DFT results

C25H32F6NO2PRu (P1) by r²SCAN+rVV10 -> effective hole mass along a direction 5° from the a axis 16 mₑ, hole effective mass at 15° from the b axis 40 mₑ
KNaRuBr₆ (P312, no. 149) by r²SCAN+rVV10 -> hole effective mass in the ab plane 4.9 mₑ, effective hole mass along the crystallographic c axis 5.6 mₑ
CaLa2ZrO6 (R3) by r2SCAN -> hole effective mass in the ab plane 2.5 mₑ, effective hole mass along the crystallographic c axis 16 mₑ
Na₄TcN₃ (Cc, no. 9) by r2SCAN -> effective hole mass along the crystallographic c axis 1.3 mₑ, hole eff. mass (b direction) 4.2 mₑ, hole effective mass perpendicular to the bc plane 44 mₑ
BaBiTe₂F (P4/nmm, no. 129) by r²SCAN+rVV10 -> hole effective mass in the ab plane 1.2 mₑ, effective hole mass along the crystallographic c axis 14 mₑ
C₁₂S₂Cl₁₀ (C2/c, no. 15) by r²SCAN+rVV10 -> effective hole mass mh parallel to [101] 2.1 mₑ, hole eff. mass (b direction) 3.7 mₑ
Th₃P₂N₂ (R3̄m, no. 166) by r2SCAN -> hole effective mass in the ab plane 0.98 mₑ, effective hole mass along the crystallographic c axis 2.1 mₑ
(H₃O)Cl (R3m, no. 160) by r²SCAN+rVV10 -> hole effective mass in the ab plane 3.3 mₑ, effective hole mass along the crystallographic c axis 1.4 mₑ
C₄H₁₄F₆N₈S₂Si (P1̄, no. 2) by r²SCAN+rVV10 -> hole effective mass at 4° from the c axis 12 mₑ, effective hole mass along a direction 12° from the a axis 38 mₑ
Tl₃TeO₃F₃ (R3m, no. 160) by r2SCAN -> hole effective mass in the ab plane 7.6 mₑ, effective hole mass along the crystallographic c axis 7.2 mₑ
NH₄AuWSe₄ (I4̄, no. 82) by r²SCAN+rVV10 -> hole effective mass in the ab plane 4.2 mₑ, effective hole mass along the crystallographic c axis 0.68 mₑ
C₅H₇Cl₂N₅ (Pnma, no. 62) by r²SCAN+rVV10 -> hole eff. mass (b direction) 0.81 mₑ, effective hole mass along the crystallographic c axis 7.6 mₑ, hole effective mass along a 37 mₑ
LiBSe3 (P-1) by r2SCAN -> hole effective mass at 13° from the normal to the bc plane 0.62 mₑ, hole effective mass at 13° from the b axis 0.97 mₑ
PaTiO₄Cl (C2/m, no. 12) by r2SCAN -> effective hole mass along the crystallographic c axis 0.72 mₑ, hole effective mass perpendicular to the bc plane 32 mₑ
YCu₂InO₄ (P3̄m1, no. 164) by r2SCAN -> hole effective mass in the ab plane 2.3 mₑ, effective hole mass along the crystallographic c axis 16 mₑ
yttrium sesquibromide (Y₂Br₃) (C2/m, no. 12) by r²SCAN+rVV10 -> hole eff. mass (b direction) 3.6 mₑ, effective hole mass along a direction 2° from the a axis 4.3 mₑ, hole mass 2° off the ab-plane normal 42 mₑ